First-principles data

Q: What does the study of doping limits (r²SCAN, against HSE06's band edges) give for Mg3Ga3N5 (R3m)?
A: The E_pin(p-type) − E_VBM is 1.50 eV, the n-type Fermi-level limit below EC is 0.91 eV and the min(n-type doping limit below CBM, p-type doping limit above VBM) is 0.91 eV.

Task: estimate the r2SCAN result for a (100)-oriented surface of NbNi6Al (Pm-3m) (no spin).
Answer: surface energy γ 2.57 J/m²

Task: estimate the r²SCAN+rVV10 result for a (201)-oriented surface of Sr2HfSe4 (Pbam).
Answer: ionization potential 4.76 eV

Task: estimate the r2SCAN result for ordered Ge0.25Si0.75C (I-42m).
Answer: cell volume per atom 10.7 Å³ per atom

Q: What does G₀W₀@r²SCAN (with r²SCAN's spin-orbit coupling added) give for InGa4N5 (P3m1)?
A: The computed min. direct gap (G0W0, incl. SOC) is 1.47 eV and the computed minimum direct gap minus fundamental gap from G0W0 with spin-orbit coupling is 0.00 eV.

Q: What does HSEsol give for NbReO6 (R3m)?
A: The computed band-gap energy is 2.82 eV.

Q: What does r2SCAN give for Cd2SnGeN4 (Pmn21)?
A: The computed band-gap energy is 0.20 eV.

Task: estimate the r2SCAN result for a (001)-oriented surface of Ce4FeCo3Si4 (P-42m).
Answer: WF 2.20 eV

Q: What does r2SCAN give for Zr5Sb3O (Pnma)?
A: The compression modulus is 111 GPa.

Task: estimate the the study of adsorption in HSE06+D4 (starting from r²SCAN+rVV10's structures) result for a (11-20)-oriented surface of Ca2Mg7NiTe9 (R3m).
Answer: H adsorption energy (HSE06+D4) -0.87 eV

Q: What does r2SCAN give for CoPt3Cu (R3m)?
A: The compression modulus is 230 GPa.

Task: estimate the a learned potential, on a structure that the potential relaxed and DFT didn't result for LiCaB10 (Cmmm).
Answer: V_MLIP (MLIP-relaxed geometry, not DFT-relaxed) 9.34 Å³ per atom, ΔEf with both energy and relaxation from an ML potential instead of DFT -0.231 eV atom⁻¹ and ML-potential decomposition energy (negative if stable, structure relaxed by the potential and not by DFT) 111 meV per atom

Task: estimate the r2SCAN result for Zr6Al4N3 (Cmcm).
Answer: cell volume per atom 15.7 Å³ per atom

Task: estimate the r²SCAN+rVV10 result for AgZnBeAlTe4 (P222).
Answer: cell volume per atom 27.6 Å³ per atom

Q: What does HSE06 give for CaMg15Ge16AsN31 (P1)?
A: The computed band-gap energy is 3.06 eV.

Q: What does r2SCAN give for TaNbS (P4/mmm)?
A: The net magnetization is 0.00 μ_B/atom.